crystal  symmetry  method  optical dielectric constant  lowest optical phonon frequency ω_opt(Γ) [cm^-1]  highest optical phonon frequency for q → 0 including the nonanalytic term [cm^-1]
defect chalcopyrite CdAl2S4  I-4  DFT (r2SCAN)  4.65  91  501